crystal; case; functional; remark; isotropic ⁶⁷Zn hyperfine coupling constant [MHz]; smallest-magnitude ⁶⁷Zn A-tensor principal component [MHz]; ⁶⁷Zn hyperfine principal value (intermediate in magnitude) [MHz]; ⁶⁷Zn HFC tensor principal value of greatest magnitude [MHz]
amorphous Ga-Zn-O with Ga:Zn = 2:1; "Zn atom (neighbours O at 1.92, 1.97, 2.01 and 2.45 Å; nearest metal Zn at 2.93 Å; 3.8 Å from the defect) at an O vacancy holding one H (charge 0; as H on metal; the missing O was bonded to 2 Ga and 1 Zn; nearest metals Zn at 1.8 Å, Ga at 1.8 Å, Ga at 2.4 Å, Ga at 3.0 Å and Ga at 3.3 Å)"; r2SCAN meta-GGA; "not checked against measurements; a learned potential made the glass; the isotropic part lacks core polarization; this form is never the stable one in HSE06"; -12.7; -12.2; -12.8; -13.2
a-In–Ga–Zn–O with cation ratio In:Ga:Zn = 1:3:2; "Zn atom (neighbours O at 1.94, 1.97, 1.98 and 2.07 Å; nearest metal Ga at 2.94 Å; 4.92 Å from the defect) at an O vacancy (charge +1; the missing O was bonded to 1 In and 2 Ga; nearest metals Ga at 1.8 Å, Ga at 1.8 Å, In at 2.5 Å, Ga at 3.0 Å and Zn at 3.2 Å)"; r2SCAN meta-GGA; "not checked against measurements; a learned potential made the glass; the isotropic part lacks core polarization; this form is never the stable one in HSE06"; 12.8; 11.8; 12.2; 14.4
amorphous Ga-Zn oxide (Ga:Zn = 1:5); "Zn atom (neighbours O at 1.94, 1.96, 2.00 and 2.09 Å; nearest metal Ga at 2.86 Å; 4.67 Å from the defect) at an O vacancy holding one H (charge 0; as H on metal; the missing O was bonded to 1 Ga and 3 Zn; nearest metals Ga at 1.7 Å, Zn at 2.1 Å, Zn at 2.1 Å, Zn at 2.5 Å and Ga at 3.2 Å)"; r2SCAN meta-GGA; "not checked against measurements; a learned potential made the glass; the isotropic part lacks core polarization; this form is never the stable one in HSE06"; 5.5; 4.9; 5.1; 6.4
amorphous InGaZnO4 with a low mass density of 4.75 g cm⁻³; "Zn atom (neighbours O at 1.91, 1.96, 1.99 and 2.05 Å; nearest metal Ga at 3.03 Å; 5.43 Å from the defect) at an O vacancy (charge +1; the missing O was bonded to 2 In and 1 Zn; nearest metals In at 2.1 Å, Zn at 2.5 Å, In at 2.5 Å, Ga at 3.1 Å and Ga at 3.6 Å)"; LAK on r2SCAN geometries; "not checked against measurements; a learned potential made the glass; the isotropic part lacks core polarization; this form is never the stable one in HSE06"; 11.3; 10.5; 10.8; 12.7
amorphous In-Zn-O with In:Zn = 2:1; "Zn atom (neighbours O at 1.95, 1.96 and 2.00 Å; H at 1.73 Å; nearest metal Zn at 3.04 Å; 1.73 Å from the defect) at an O vacancy holding two H (charge +1; as two H on metals; the missing O was bonded to 2 In and 2 Zn; nearest metals Zn at 2.1 Å, In at 2.3 Å, In at 2.5 Å, In at 3.0 Å and Zn at 3.3 Å)"; HSE06 on r2SCAN geometries; "a learned potential made the glass; the structure isn't a minimum in HSE06; the isotropic part lacks core polarization; this form is never the stable one in HSE06"; -10.5; -2.6; -12.6; -16.3
a-In–Ga–Zn–O with cation ratio In:Ga:Zn = 2:1:2; "Zn atom (neighbours O at 1.91, 1.94 and 1.96 Å; nearest metal Zn at 2.82 Å; 1.89 Å from the defect) at an O vacancy (charge +1; the missing O was bonded to 2 In and 2 Zn; nearest metals Zn at 1.8 Å, Zn at 1.9 Å, In at 2.2 Å, In at 2.6 Å and Ga at 3.3 Å)"; HSE06 on r2SCAN geometries; "not checked against measurements; a learned potential made the glass; it may ionize in a larger cell; the isotropic part lacks core polarization; this form is never the stable one in HSE06"; 163; 153; 157; 178
amorphous Ga-Zn oxide (Ga:Zn = 1:2); "Zn atom (neighbours O at 1.96, 1.98, 1.99 and 2.02 Å; nearest metal Zn at 2.91 Å; 2.9 Å from the defect) at interstitial H (charge 0; as H on metal; nearest metals Zn at 1.6 Å, Zn at 1.7 Å, Ga at 2.6 Å, Zn at 2.7 Å and Zn at 2.9 Å)"; LAK on r2SCAN geometries; "a learned potential made the glass; the structure isn't a minimum in HSE06; the isotropic part lacks core polarization; this form is never the stable one in HSE06"; -8.1; -7.4; -8.0; -8.7
a-In–Ga–Zn–O with cation ratio In:Ga:Zn = 1:1:4; "Zn atom (neighbours O at 1.94, 1.97 and 2.00 Å; nearest metal Zn at 2.95 Å; 1.91 Å from the defect) with the most spin in its sphere at an O vacancy (charge +1; the missing O was bonded to 4 Zn; nearest metals Zn at 1.8 Å, Zn at 1.9 Å, Zn at 2.0 Å, Zn at 3.0 Å and Zn at 3.3 Å)"; HSE06 on r2SCAN geometries; "not checked against measurements; a learned potential made the glass; it may ionize in a larger cell; the isotropic part lacks core polarization; this form is never the stable one in HSE06"; 426; 416; 417; 443
amorphous In-Zn oxide (In:Zn = 1:1); "Zn atom (neighbours O at 1.97, 1.98, 2.04, 2.06 and 2.15 Å; nearest metal Zn at 2.81 Å; 3.72 Å from the defect) at interstitial H (charge 0; as H on metal; nearest metals Zn at 1.8 Å, Zn at 1.8 Å, In at 3.6 Å, In at 3.6 Å and Zn at 3.6 Å)"; HSE06 on r2SCAN geometries; "a learned potential made the glass; the isotropic part lacks core polarization; this form is never the stable one in HSE06"; -5.2; -4.3; -5.4; -5.9
amorphous Ga-Zn-O with Ga:Zn = 1:1; "Zn atom (neighbours O at 1.94, 1.95, 2.05, 2.28 and 2.28 Å; nearest metal Zn at 2.76 Å; 4.37 Å from the defect) at an O vacancy (charge +1; the missing O was bonded to 2 Ga and 1 Zn; nearest metals Ga at 1.6 Å, Zn at 2.6 Å, Ga at 2.7 Å, Ga at 3.1 Å and Zn at 3.2 Å)"; HSE06 on r2SCAN geometries; "not checked against measurements; a learned potential made the glass; the isotropic part lacks core polarization; this form is never the stable one in HSE06"; 12.7; 11.9; 12.2; 13.9
a-In–Ga–Zn–O with cation ratio In:Ga:Zn = 5:1:6; "Zn atom (neighbours O at 1.98, 2.00, 2.02 and 2.07 Å; nearest metal Zn at 2.71 Å; 1.96 Å from the defect) at an O vacancy (charge +1; the missing O was bonded to 1 In, 1 Ga and 2 Zn; nearest metals Ga at 1.9 Å, In at 2.0 Å, Zn at 2.0 Å, Zn at 2.8 Å and Zn at 2.9 Å)"; HSE06 on r2SCAN geometries; "not checked against measurements; a learned potential made the glass; it may ionize in a larger cell; the isotropic part lacks core polarization; this form is never the stable one in HSE06"; 35.3; 31.5; 32.7; 41.6
amorphous In-Zn-O with In:Zn = 1:2; "Zn atom (neighbours O at 1.93, 1.93 and 1.94 Å; H at 1.78 Å; nearest metal Zn at 3.07 Å; 1.78 Å from the defect) at interstitial H (charge 0; as H on metal; nearest metals Zn at 1.8 Å, Zn at 1.8 Å, In at 3.0 Å, In at 3.1 Å and Zn at 3.2 Å)"; HSE06 on r2SCAN geometries; "a learned potential made the glass; the structure isn't a minimum in HSE06; the isotropic part lacks core polarization; this form is never the stable one in HSE06"; -39.2; -20.4; -47.0; -50.3
amorphous In-Ga-Zn oxide (In:Ga:Zn = 1:1:2); "Zn atom (neighbours O at 1.86, 1.94 and 2.24 Å; H at 1.69 Å; nearest metal Ga at 2.77 Å; 1.69 Å from the defect) at an O vacancy holding one H (charge 0; as H on metal; the missing O was bonded to 1 In and 3 Zn; nearest metals Zn at 1.7 Å, In at 1.9 Å, Zn at 2.1 Å, Zn at 2.6 Å and Zn at 3.5 Å)"; LAK on r2SCAN geometries; "not checked against measurements; a learned potential made the glass; it may ionize in a larger cell; the isotropic part lacks core polarization; this form is never the stable one in HSE06"; -24.5; -18.5; -25.2; -29.8
amorphous In-Ga-Zn oxide (In:Ga:Zn = 4:1:1); "Zn atom (neighbours O at 1.91, 2.00, 2.03 and 2.43 Å; H at 1.81 Å; nearest metal Ga at 2.98 Å; 1.81 Å from the defect) at interstitial H (charge 0; as H on metal; nearest metals Zn at 1.8 Å, Zn at 2.3 Å, Zn at 2.3 Å, Ga at 2.3 Å and Ga at 2.5 Å)"; HSE06 on r2SCAN geometries; "a learned potential made the glass; the structure isn't a minimum in HSE06; the isotropic part lacks core polarization; this form is never the stable one in HSE06"; 28.6; 18.8; 20.7; 46.4
a-In–Ga–Zn–O with cation ratio In:Ga:Zn = 1:2:1; "Zn atom (neighbours O at 1.87, 1.93 and 1.93 Å; nearest metal Ga at 3.13 Å; 2.02 Å from the defect) at an O vacancy holding two H (charge +1; as H2; the missing O was bonded to 1 In, 1 Ga and 1 Zn; nearest metals Ga at 2.0 Å, Zn at 2.0 Å, In at 2.9 Å, Ga at 3.1 Å and Ga at 3.2 Å)"; HSE06 on r2SCAN geometries; "not checked against measurements; a learned potential made the glass; the isotropic part lacks core polarization; this form is never the stable one in HSE06"; 80.1; 73.2; 75.3; 91.6
amorphous In-Zn-O with In:Zn = 1:3; "Zn atom (neighbours O at 1.94, 1.99, 2.01 and 2.09 Å; H at 2.18 Å; nearest metal Zn at 2.69 Å; 2.18 Å from the defect) at interstitial H (charge 0; as H on metal; nearest metals Zn at 1.9 Å, Zn at 2.2 Å, Zn at 2.7 Å, Zn at 2.7 Å and Zn at 2.9 Å)"; HSE06 on r2SCAN geometries; "a learned potential made the glass; the isotropic part lacks core polarization; this form is never the stable one in HSE06"; -24.7; -22.6; -24.6; -27.0
amorphous In-Zn-O with In:Zn = 1:5; "Zn atom (neighbours O at 1.87, 1.92 and 2.00 Å; nearest metal In at 2.81 Å; 2.88 Å from the defect) at an O vacancy holding one H (charge 0; as H on metal; the missing O was bonded to 2 In and 1 Zn; nearest metals In at 2.3 Å, Zn at 2.5 Å, Zn at 2.6 Å, In at 2.7 Å and In at 2.8 Å)"; LAK on r2SCAN geometries; "not checked against measurements; a learned potential made the glass; the structure isn't a minimum in HSE06; the isotropic part lacks core polarization; this form is never the stable one in HSE06"; 136; 121; 127; 158
a-In–Ga–Zn–O with cation ratio In:Ga:Zn = 1:4:1; "Zn atom (neighbours O at 1.89, 1.94, 2.07 and 2.14 Å; nearest metal Ga at 2.76 Å; 2.69 Å from the defect) at an O vacancy holding two H (charge +1; as two H on metals; the missing O was bonded to 3 Ga and 1 Zn; nearest metals Ga at 1.8 Å, Ga at 2.0 Å, Ga at 2.4 Å, Zn at 2.5 Å and Ga at 3.5 Å)"; r2SCAN meta-GGA; "a learned potential made the glass; the structure isn't a minimum in HSE06; the isotropic part lacks core polarization; this form is never the stable one in HSE06"; -6.3; -6.0; -6.4; -6.5
a-In–Ga–Zn–O with cation ratio In:Ga:Zn = 2:1:1; "Zn atom (neighbours O at 1.97, 2.01, 2.03 and 2.18 Å; nearest metal Ga at 2.98 Å; 2.59 Å from the defect) at interstitial H (charge 0; as H on metal; nearest metals Ga at 1.9 Å, Zn at 2.6 Å, Ga at 2.7 Å, Ga at 2.8 Å and In at 2.9 Å)"; LAK on r2SCAN geometries; "a learned potential made the glass; the isotropic part lacks core polarization; this form is never the stable one in HSE06"; -9.6; -9.3; -9.7; -9.8
a-In–Ga–Zn–O with cation ratio In:Ga:Zn = 2:3:1; "Zn atom (neighbours O at 1.85, 1.96 and 2.06 Å; nearest metal Zn at 2.57 Å; 1.89 Å from the defect) with the most spin in its sphere at an O vacancy (charge +1; the missing O was bonded to 1 In, 1 Ga and 2 Zn; nearest metals Zn at 1.9 Å, Zn at 1.9 Å, Ga at 2.0 Å, In at 2.4 Å and In at 3.3 Å)"; r2SCAN meta-GGA; "not checked against measurements; a learned potential made the glass; the structure isn't a minimum in HSE06; the isotropic part lacks core polarization; this form is never the stable one in HSE06"; 264; 251; 255; 288